crystal  symmetry  system  method  result
FeRuSrGe2  I-4m2, #119  neutral vacant Ru site (VRu), periodic cell with 25 atoms  PBEsol+DMFT  largest lasting magnetic moment of any d shell in the paramagnetic regime 1.633 Bohr magnetons; max. d-shell μ_inst 2.226 Bohr magnetons
Cu2Ti  P6/mmm, #191  (10-10) face, 3.6 Å thick film  r2SCAN  DOS near EF (about ±0.2 eV) 1.340 states/eV per atom